Compound, Symmetry, Case, Functional, Remark, Result, experiment
m-hafnia, -, interstitial Ru, r²SCAN with HSE06 band edges, a lower state may be missing; less sure for a partly filled d or f shell; the host's gap may be too narrow, E(2+/+) - E_VBM 2.64 eV; E_CBM - E(2+/+) 3.04 eV; E(+/0) - E_VBM 3.73 eV; E_CBM - E(+/0) 1.96 eV; E(0/2-) - E_VBM 4.70 eV; E_CBM - E(0/2-) 0.98 eV, -
tungsten ad-atom on a single freestanding sheet of 2H-phase MoSe2, -, -, DFT-HSE06, the same atoms are lower as another defect; such values missed their lab check, E(0/-) - E_VBM 1.50 eV; E_CBM - E(0/-) 0.47 eV; (0/-1) charge transition level relative to the vacuum level -4.22 eV, -
4H-silicon carbide, No. 186, "F–Cl complex (F_i–Cl_C), minimum-energy configuration at every charge state", DD-r²SCAN, not checked against measurements, E(+/0) - E_VBM 2.65 eV; pressure coefficient of the (+1/0) transition level relative to the valence band maximum 5 meV/GPa; ∂(E_CBM − ε(+1/0))/∂P -2 meV/GPa, -
isolated F adatom on an unsupported hBN monolayer, -, -, rev-vdW-DF2, such values missed their lab check, E(0/-) - E_VBM 1.01 eV; (0/-1) charge transition level relative to the vacuum level -4.96 eV, -
rutile GeO2, P42/mnm, "Ru on Ge's site, in its lowest form at each charge", DFT-HSE06, not checked against measurements, E(0/-) - E_VBM 2.92 eV; pressure coefficient of the (0/-1) transition level relative to the valence band maximum 12 meV/GPa; ∂(E_CBM − ε(0/-1))/∂P 40 meV/GPa, -
nitrogen incorporated in place of oxygen in an amorphous In-Ga-O network (In-to-Ga ratio of 1 to 2), -, "O site with d(O–Ga) = 1.78 Å and d(O–In) = 2.05, 2.12 Å in the defect-free cell", DFT-HSE06, "a learned potential made the glass; not checked against measurements, and a related check on crystals missed; one site in one model; includes a lasting rearrangement of the glass", E(+/-) - E_VBM 1.58 eV, -
silver atom replacing tungsten in a free-standing 2H-WS2 monolayer, -, -, r²SCAN+rVV10, such values missed their lab check, E(+/0) - E_VBM 0.30 eV; E_CBM - E(+/0) 1.67 eV; (+1/0) charge transition level relative to the vacuum level -5.65 eV; E(0/-) - E_VBM 1.32 eV; E_CBM - E(0/-) 0.65 eV; (0/-1) charge transition level relative to the vacuum level -4.63 eV, -
zincblende gallium(III) phosphide, No. 216, substitutional Ru on the Ga site, DFT-HSE06, less sure for a partly filled d or f shell, E(+/0) - E_VBM 0.74 eV; E_CBM - E(+/0) 1.52 eV; E(0/-) - E_VBM 1.36 eV; E_CBM - E(0/-) 0.90 eV, -
O interstitial in amorphous In-Zn-O (In:Zn = 5:1), -, "at a site where it rests at charge 0 as a peroxide ion, with O bonded to Zn at 1.98 Å, Zn at 2.05 Å, In at 2.22 Å, and O bonded to Zn at 2.01 Å, In at 2.42 Å, In at 2.44 Å", DFT-HSE06, "a learned potential made the glass; not checked against measurements, and a related check on crystals missed; one site in one model; includes a lasting rearrangement of the glass", E(0/2-) - E_VBM 1.51 eV, -
InGaZnO4 (IGZO), No. 10, "vacancy–Al complex (V_O–Al_Ga), ordered cation arrangement, at the O site with 1 Ga and 3 In nearest neighbours, mean distance 2.15 Å, net magnetization 1 μB in charge state +1 and 0 μB in charge state 0, metastable structure in charge state 0", DFT-HSE06, one charge is never the lowest (negative U); the pair isn't bound at some charges, E(+/0) - E_VBM 2.84 eV; E_CBM - E(+/0) 0.18 eV, -
2H-aluminum nitride, -, "N vacancy, total magnetization (μB): 1 for q = 0, 0 for q = -1", DFT-HSE06, the spin is unsure, E(0/-) - E_VBM 4.76 eV; E_CBM - E(0/-) 0.83 eV, -
beta-Ga2O3, C2/m, "N on O's site, on the O site with 4 Ga neighbours at a mean 2.01 Å, net spin 1 μB at charge 0 and 0 μB at charge -1, in a metastable form at charge 0", DD-r²SCAN, -, E(0/-) - E_VBM 2.54 eV; E_CBM - E(0/-) 3.00 eV, "Ga2O3 (β, C2/m): defect level above the valence band 0.165 eV (film, for N, acceptor)"
ordered In0.75Al0.25As, No. 215, "substitutional P on the In site, alloy with an ordered atomic arrangement", DD-RSH-CAM, "spin-orbit coupling matters here, and is left out", E(2+/+) - E_VBM 0.71 eV; E_CBM - E(2+/+) 0.45 eV; E(+/0) - E_VBM 0.96 eV; E_CBM - E(+/0) 0.19 eV, -
an extra La atom in amorphous SiBCN with 8% H, -, mean over cells' lowest sites, HSE06 on r²SCAN geometries, "not checked against measurements; the glass is a bond-switching model; the guest binds to a flaw of the glass in some cells; this method may prefer other sites; a charge between them is left out, as it didn't stay on the guest", E(3+/+) - E_VBM 1.05 eV, -
MgAl2O4 spinel, Fd-3m, Cr on Mg's site, r²SCAN with HSE06 band edges, less sure for a partly filled d or f shell; the host's gap may be too narrow; this method missed its lab check, E(2+/+) - E_VBM 2.68 eV; E_CBM - E(2+/+) 4.50 eV; E(+/0) - E_VBM 4.10 eV; E_CBM - E(+/0) 3.08 eV; E(0/-) - E_VBM 6.10 eV; E_CBM - E(0/-) 1.08 eV, -
α-Al2O3, R-3c, "Pd on Al's site, net spin 1 μB at charge 0 and 2 μB at charge -1", DFT-HSE06, -, E(0/-) - E_VBM 3.60 eV; E_CBM - E(0/-) 4.51 eV, -